Simulation summary

tetragonal Sc6NiRu [I4/mmm, No. 139]
functional: r²SCAN
interband ε_2 averaged over 800–2500 nm: 33

orthorhombic Y2PtB10 [Pbam, No. 55]
functional: r²SCAN
interband ε_2 averaged over 800–2500 nm: 18

rhombohedral Li2AgAl2 [R-3m, No. 166]
functional: r²SCAN
interband ε_2 averaged over 800–2500 nm: 6.3

monoclinic NiPdSi2 [P2_1/m, No. 11]
functional: r²SCAN
interband ε_2 averaged over 800–2500 nm: 18

orthorhombic La3Ge3Si [Imm2, No. 44]
functional: r²SCAN
interband ε_2 averaged over 800–2500 nm: 29

NiRu3As4 [Pm]
functional: r²SCAN
interband ε_2 averaged over 800–2500 nm: 27

monoclinic Y4SbAsS2 [P2/m, No. 10]
functional: r²SCAN
interband ε_2 averaged over 800–2500 nm: 7.7

BaRhIrZn [R3m]
functional: r²SCAN
interband ε_2 averaged over 800–2500 nm: 18

monoclinic SrLaIr [P2_1/m, No. 11]
functional: r²SCAN
interband ε_2 averaged over 800–2500 nm: 31

tetragonal SrCu8P4 [I4/m, No. 87]
functional: r²SCAN
interband ε_2 averaged over 800–2500 nm: 12

cubic BaNi3P3 [Pm-3n, No. 223]
functional: r²SCAN
interband ε_2 averaged over 800–2500 nm: 41

trigonal Ti2Co4Al3 [P-3m1, No. 164]
functional: r²SCAN
interband ε_2 averaged over 800–2500 nm: 21

AgSnGe2Se4 [Fmm2]
functional: r²SCAN
interband ε_2 averaged over 800–2500 nm: 16

monoclinic LaRuIn [C2/m, No. 12]
functional: r²SCAN
interband ε_2 averaged over 800–2500 nm: 36

tetragonal Ta2RuPt [P4/mmm, No. 123]
functional: r²SCAN
interband ε_2 averaged over 800–2500 nm: 20

orthorhombic Sc6Ru5As [Immm, No. 71]
functional: r²SCAN
interband ε_2 averaged over 800–2500 nm: 42

tetragonal BaRu2Ga2C [P4/mmm, No. 123]
functional: r²SCAN
interband ε_2 averaged over 800–2500 nm: 25

monoclinic iridium diselenide (IrSe2) [C2/m, No. 12]
functional: r²SCAN
interband ε_2 averaged over 800–2500 nm: 15

hexagonal HoAgSn [P6_3mc, No. 186]
functional: r²SCAN
interband ε_2 averaged over 800–2500 nm: 12

orthorhombic Sc3AlSi2 [Immm, No. 71]
functional: r²SCAN
interband ε_2 averaged over 800–2500 nm: 23

orthorhombic CaAu6In [Amm2, No. 38]
functional: r²SCAN
interband ε_2 averaged over 800–2500 nm: 51

trigonal Co2Al2Si [P-3m1, No. 164]
functional: r²SCAN
interband ε_2 averaged over 800–2500 nm: 16

orthorhombic Y4IrSe2S [Imma, No. 74]
functional: r²SCAN
interband ε_2 averaged over 800–2500 nm: 14

orthorhombic TbNiGe [Pnma, No. 62]
functional: r²SCAN
interband ε_2 averaged over 800–2500 nm: 19

orthorhombic MoRhCu [Imm2, No. 44]
functional: r²SCAN
interband ε_2 averaged over 800–2500 nm: 44

tetragonal SrRu2As2 [I4/mmm, No. 139]
functional: r²SCAN
interband ε_2 averaged over 800–2500 nm: 14

tetragonal WCr2Ni9 [P4/mmm, No. 123]
functional: r²SCAN
interband ε_2 averaged over 800–2500 nm: 53

tetragonal Ti5CoNi4 [P4/mmm, No. 123]
functional: r²SCAN
interband ε_2 averaged over 800–2500 nm: 32

tetragonal Sc3VO [P4/mmm, No. 123]
functional: r²SCAN
interband ε_2 averaged over 800–2500 nm: 21

orthorhombic CsVSe3 [C222_1, No. 20]
functional: r2SCAN+rVV10
interband ε_2 averaged over 800–2500 nm: 4.4

monoclinic Y3Rh2Si4 [C2/m, No. 12]
functional: r²SCAN
interband ε_2 averaged over 800–2500 nm: 29

orthorhombic SrReO2N [Pmma, No. 51]
functional: r²SCAN
interband ε_2 averaged over 800–2500 nm: 3.2